Crystal; Theory; Remark; Base-10 logarithm of an upper bound on the probability of reaction per collision (100 °C, high-pressure limit); Base-10 logarithm of an upper bound on the probability of reaction per collision (200 °C, high-pressure limit); Base-10 logarithm of an upper bound on the probability of reaction per collision (300 °C, high-pressure limit); Base-10 logarithm of an upper bound on the probability of reaction per collision (400 °C, high-pressure limit)
the gas-phase protolysis MoH(O)2Cl + H2 → MoH2(O)2 + HCl; collision-limit rate theory on ωB97M-V//ωB97X-D3(BJ); "this method missed its lab check on rates; no saddle was found, and the real rate may be far lower"; -18.4; -14.5; -12.0; -10.2